formula; system; functional; remark; result
freestanding (001)-oriented tetragonal ZrO₂ (P42/nmc) thin film with a thickness of 6 cation layers; indexed on a 3.6 × 3.6 × 5.2 Å cell, with 4 H2O taken up on each face per 26 Å² cell; r2SCAN+rVV10; not checked against measurements; ΔE_bulk of the parent phase relative to the m-phase (P21/c) 60.9 meV per cation
freestanding HfO₂ membrane with (111) faces and 6 cation layers, derived from the polar oIII polymorph (Pca2_1); polar axis c, bare; LDA on r2SCAN+rVV10 geometries; not checked against measurements; "ΔE_bulk of the parent phase relative to the m-phase (P21/c) 48.6 meV per cation; vacuum level difference between the polar faces (positive minus negative) -2.46 eV"
freestanding Hf₀.₅Zr₀.₅O₂ membrane with (011) faces and 8 cation layers, derived from the polar oIII polymorph (Pca2_1); polar axis c, Hf and Zr in alternate planes, 1×2 cell, with 3 × (F⁻ added on the positive face and O replaced by F on the negative face) per 75 Å² cell; one-shot HSE06 on r2SCAN+rVV10 orbitals and geometries; not checked against measurements; ΔE_bulk of the parent phase relative to the m-phase (P21/c) 66.1 meV per cation